crystal & space group & case & functional & computed E$_{g}$ [eV] \\
\hline
La$_{2}$O$_{2}$Se & P-3m1 & under biaxial strain of +0.5% in the (10-10) plane & HSE06@PBE & 3.5 \\